- F out-diffusion at the Si-terminated hex-MoSi₂(10-11) surface, 1.4 F atoms/nm², from its most stable site 2.15 to 4.3 Å deep to that up to 2.15 Å deep: r2SCAN+rVV10 on rescaled rev-vdW-DF2 geometries (remark: not checked against measurements; metastable, as a structure with a displaced host atom lies lower; the saddle leads to a state with a displaced host atom; not the effective barrier, as the route passes a lower minimum that would trap the atom) saddle-point energy relative to the initial site, ZPE not included 0.57 eV
- outward diffusion of F at the Si-terminated C54-TiSi2(111) surface, axes a < b < c, 1.5 F atoms/nm², from its most stable site 2.15 to 4.3 Å deep to that up to 2.15 Å deep: r2SCAN+rVV10 on rescaled rev-vdW-DF2 geometries (remark: not checked against measurements; the clean surface is partly reconstructed; a host atom moved far off its site; a lower route may have been missed; not the effective barrier, as the route passes a lower minimum that would trap the atom) saddle-point energy relative to the initial site, ZPE not included 0.72 eV
- outward diffusion of O at the Si-terminated tetragonal WSi2(112) surface, 1.2 O atoms/nm², from its most stable site 2.15 to 4.3 Å deep to that up to 2.15 Å deep: RPBE on rescaled rev-vdW-DF2 geometries (remark: not checked against measurements; not the effective barrier, as the route passes a lower minimum that would trap the atom) saddle-point energy relative to the initial site, ZPE not included 0.28 eV